First-principles data

Compound & Symmetry & Case & Method & Remark & ΔE$_{sub}$ [eV] \\
\hline
AgCuS & Pnma, orthorhombic & S-site Se, 1-in-8 replacement & DFT-PBEsol & - & 0.23 \\
CdZnTe$_{2}$ & P3m1, trigonal & Cd-site Sb (site 3 of 3), 1-in-12 replacement & SevenNet-l3i5 (machine-learned potential) & - & 1.41 \\
Si$_{4}$CGe$_{3}$ & Amm2, orthorhombic & C-site P, 1-in-4 replacement & DFT-PBEsol & - & -2.56 \\
Ge$_{6}$Si & P$\bar{1}$, triclinic & Ge-site Sb (site 1 of 6), 1-in-24 replacement & DFT-PBE & doubtful & 0.66 \\
Sn$_{2}$GeSiO$_{8}$ & Cmmm, orthorhombic & Ge-site In, 1-in-4 replacement & DFT (r2SCAN) & - & 1.81 \\
La$_{2}$Pd$_{5}$Au$_{5}$ & P$\bar{3}$m1, trigonal & La-site Zr, 1-in-6 replacement & DFT-PBE & - & 1.84 \\
In$_{6}$SbAs$_{2}$P$_{3}$ & P31m, trigonal & In-site Sn (next to 2 As, 1 P and 1 Sb), 1-in-18 replacement & DFT (r2SCAN) & doubtful & 1.01 \\
HgInGaTe4 & I-4 & Ge substituting for In, 1 in 5 & r2SCAN+rVV10 & doubtful: it includes the strain energy of another functional's geometry & 1.55 \\